Computed values

(dimethylamino)dimethyl(octyl)silane adsorbed on amorphous HfO₂ with 6.7 OH/nm² (2.39 nm² cell) was studied in transition-state theory on optB88-vdW//r²SCAN+rVV10 (remark: not checked against measurements; includes a rearrangement of the surface; one patch of a glass that a learned potential made), where its Arrhenius activation energy for molecular desorption (250 °C) equals 1.99 eV, its log10[k_des,mol (s⁻¹)] at 150 °C equals -3.4, its log10[k_des,mol (s⁻¹)] at 250 °C equals 1.1, its log10[k_des,mol (s⁻¹)] at 350 °C equals 4.2 and its log10[k_des,mol (s⁻¹)] at 450 °C equals 6.4.

The reaction Hf(MeCp)2Me2 → C14H19Hf* + H* (by C-H scission; Hf(MeCp)2Me2 = dimethylbis(methylcyclopentadienyl)hafnium) at a full inhibitor layer of aniline (bound by aniline → C6H6N* + ½ H2; 2.7 per nm²) on clean W(110) (1.48 nm² cell, gas at 10 Pa) was studied in transition-state theory on rev-vdW-DF2//r²SCAN+rVV10 (remark: not checked against measurements; with estimated vibrations), where its Arrhenius parameter E_a for the rate constant from the adsorbed state at 250 °C equals 1.04 eV, its log10 of the forward rate constant from the adsorbed state (s⁻¹) at 250 °C equals 1.3, its log10 k_r (reverse reaction, k_r in s⁻¹) at 250 °C equals 5.9 and its log10 of the reactive sticking coefficient at 250 °C equals -10.9.

The reaction [C6H5N]H* + WOCl4 → [C6H5N]WOCl3* + HCl at a full inhibitor layer of aniline (bound by aniline → C6H6N* + ½ H2; 4.5 per nm²), less one molecule per cell, on bare TiN(100) surface (1.78 nm² cell, gas at 10 Pa) was studied in transition-state theory on rev-vdW-DF2//r²SCAN+rVV10 (remark: not checked against measurements; an upper limit; with estimated vibrations), where its log10 of the reactive sticking coefficient at 400 °C equals 0.0.

MoO2Br2 adsorbed on a full inhibitor layer of acetylacetone (enol) (bound by Hacac → C5H7O2* + ½ H2; 3.3 per nm²), less one molecule per cell, on clean Mo(110) (1.54 nm² cell) was studied in r²SCAN+rVV10, where its shortest Mo(molecule)–Mo(surface) distance equals 2.52 Å.

Within r²SCAN+rVV10, the reaction O-[C3H9Si]* + HfCl4 → O-HfCl3* + [C3H9Si]Cl at a full inhibitor layer of (dimethylamino)trimethylsilane (bound by SiMe3(NMe2) + H* → SiC3H9* + C2H7N; 2.5 per nm²), less one molecule per cell, on SiO₂(101) (α-cristobalite, 4.9 single SiOH/nm²) (1.63 nm² cell) (remark: not checked against measurements) is found to have an apparent activation energy relative to the separated reactants of 0.97 eV, a transition-state energy relative to the adsorbed state of 2.10 eV, a reaction energy before product desorption, relative to the separated reactants of -0.78 eV and an E(separated products) − E(separated reactants) of -0.17 eV.

The reaction MoF6 → MoF5* + F* on bare Ru(10-10) (0.92 nm² cell) was studied in r²SCAN+rVV10 (remark: r2SCAN+rVV10's magnetism here may be an artefact), where its Bader charge of the reacting Mo atom at the transition state equals 2.26 e and its Bader charge of the reacting F atom at the transition state equals -0.60 e.